First-principles data

Within LDA, ordered Cs0.5Rb0.5Hg (space group P-1, triclinic) (remark: doubtful: it includes the strain energy of another functional's geometry) is found to have an enthalpy of mixing ΔH_mix from the P-1 end members CsHg and RbHg of 1.220 meV per atom.